Calculated properties

rev-vdW-DF2 predicts that the (001) surface of TiPdAu2 (Pmmn) (9.9 Å film) (remark: doubtful: it includes the strain energy of another functional's geometry) has a surface energy per unit area of 1.56 J m⁻².

HSE06 predicts that monoclinic Ga2ZnMg3Y6 (Cm) has a density of states within about 0.4 eV of the Fermi energy of 0.594 states/eV per atom and a formation energy referenced to the P-3m1 phases of Y3Zn2Ga and Y3Mg2Ga of -4.321 meV atom⁻¹.

PET-MAD-S 1.6 (machine-learned potential) gives hexagonal ZrHf3Mg3 (P63/m) a ΔH_f of 0.08 eV per atom.

r²SCAN gives a neutral V_Si center in monoclinic Sc4SiAsS2 (P2/m) (32-atom cell) an average outward displacement of the defect's nearest neighbors of 0.088 angstrom and a max. displacement of host atoms of 0.113 angstrom.

r²SCAN predicts that Cr substituting for Pd in PdPbF6 (R-3m) (1 in 4) (remark: doubtful: the run may have ended in a false, metastable or unconverged electronic or spin state) has a computed largest eigenvalue gap in the neighborhood of the Fermi level of 1.056 eV and a computed energy separation between the highest filled and lowest empty states of 0.000 eV.

r²SCAN gives a neutral V_As center in triclinic Ta3As (P1) (32-atom cell) an average outward displacement of the defect's nearest neighbors of -0.117 angstrom and a max. displacement of host atoms of 0.293 angstrom.

HSE06 gives monoclinic Cd2Rb2OSe2 (C2/m) a computed band gap of 2.35 eV.

r²SCAN gives a neutral Sr_i center in tetragonal In3Mg5Sr2 (P-4m2) (30-atom cell, from the pure elements) (remark: doubtful) a formation energy of 0.14 eV.

r²SCAN+SOC gives Ti substituting for Nb in HfNb2C3 (P-3m1) (1 in 8) a substitutional energy of -0.77 eV.

r²SCAN predicts that a Pb_Sn center (3-fold site) in triclinic Sn3Co2Y3 (P-1) (1 in 12) has a lattice parameter a of 4.353 angstrom, a unit-cell parameter b of 5.047 angstrom, a c of 8.548 angstrom, a ⟨d⟩ from the doped site to its 3 NNs of 2.611 angstrom and a change in average atomic volume of 0.427 %.

PBEsol gives orthorhombic CoFe4Mn6Ge (Amm2) a density of states within about 0.4 eV of the Fermi energy of 1.185 states/eV per atom, a spin polarization P close to the Fermi level of 41.76 %, a maximum local spin moment of 1.897 μB and a formation energy referenced to the Cmmm phases of Mn6Co5Ge and Mn6Fe5Ge of 12.98 meV atom⁻¹.

HSE12s predicts that monoclinic HgCu2GeSe3Te (Cm) has a density of states within about 0.4 eV of the Fermi energy of 0.016 states/eV per atom.

HISS gives a slab cut parallel to the (110) plane of SnTi3 (about 10 Å thick) a density of states within about 0.2 eV of the Fermi energy of 0.490 states/eV per atom.

PBEsol gives a neutral V_K center (4-fold site) in monoclinic Fe2K6O5 (Cm) (26-atom cell) a total spin moment m_s of the cell of 1 μB and a maximum local spin moment of 3.020 μB.

r²SCAN+D3(BJ)-ATM gives orthorhombic PtY2(001) (Pnma) (4.4 Å film) a work function of 2.56 eV.

PET-OMAD-S (machine-learned potential) gives orthorhombic Pt5Ag3Ta (Imm2) a bulk elastic modulus of 205 GPa.

PBEsol gives tetragonal RuTi2 (I4/mmm) a density of states within about 0.4 eV of the Fermi energy of 1.007 states/eV per atom.

vdW-DF-cx gives a Sn_Fe center in cubic FeBaO3 (1 in 8) (remark: doubtful: it includes the strain energy of another functional's geometry) a substitutional energy of -0.79 eV.

HSE06 predicts that the (100) surface of Au6Sn3Bi (Cmc21) (9.3 Å film) has a work function of 4.18 eV.

HSE06 predicts that Ti3TaC2 (R-3m) has a density of states within about 0.4 eV of the Fermi energy of 0.522 states/eV per atom.

r²SCAN gives a Mo_Zr center (site 4 of 4) in tetragonal TiZrN2 (P4mm) (25% Mo) a lattice parameter a of 3.112 angstrom, a c of 17.56 angstrom, a ⟨d⟩ from the doped site to its 6 NNs of 2.210 angstrom and a change in average atomic volume of -2.742 %.

r²SCAN+rVV10 predicts that a Fe_Rh center in cubic CuRhV6 (Pm-3) (1 in 4) has a substitutional energy of 1.09 eV.

HSE06 predicts that tetragonal GaZr4Si (P4/mcc) has a computed band gap of 0.00 eV.

HISS predicts that a neutral v_Br center (next to 1 Cd and 2 V) in a sheet of CdV2Br6 (27-atom cell) (remark: not the ground state; doubtful) has an E_vac − E_VBM of 7.11 eV.

TM predicts that the (001) surface of SrMgSn (Pnma) (4.4 Å film) has an electron affinity of 2.02 eV.

HSE06 gives a neutral H_i center in L21 InAu2Zr (32-atom cell, from the pure elements) (remark: doubtful: it includes the strain energy of another functional's geometry) a formation energy of 1.19 eV.

r²SCAN predicts that an Al_Cd center (site 3 of 4) in triclinic Zn2Cd4SeTe5 (P1) (1 in 8) has a lattice parameter a of 4.470 angstrom, a unit-cell parameter b of 7.313 angstrom, a c of 11.88 angstrom, a ⟨d⟩ from the doped site to its 4 NNs of 2.720 angstrom and a change in average atomic volume of -0.090 %.

LDA gives a Sb_Si center in tetragonal Zr2Si (I4/mcm) (1 in 8) (remark: doubtful: it includes the strain energy of another functional's geometry) a substitutional energy of 0.66 eV.

rev-vdW-DF2 predicts that rhombohedral Al3B2As5(11-20) (R3m) (5.6 Å film) has a computed band gap of 0.19 eV.

PET-OMat-S (machine-learned potential) predicts that a neutral Ag_Zn center in trigonal Al6ZnAg3 (P-3m1) (40-atom cell, from the pure elements) has a formation energy of -0.20 eV.

LDA gives an Ag_Mg center (6-fold site) in orthorhombic RhMg4Ca (Pmma) (1 in 16) a substitutional energy of 0.01 eV.

SG4 gives monoclinic Bi2Sb4SeTe8 (C2/m) (remark: doubtful: it includes the strain energy of another functional's geometry) a ΔH_f of -0.16 eV per atom.